| compound | space group | system | method | remark | barrier to splitting adsorbed H2O in r2SCAN [eV] | energy of H2O's fragments side by side in r2SCAN [eV] | transition-state energy for splitting H2O in r2SCAN [eV] |
|---|---|---|---|---|---|---|---|
| Ca2In | Pnma | (210) surface | r2SCAN | on (210), O next to Ca, H to Ca and In | 0.03 | -2.92 | -1.062 |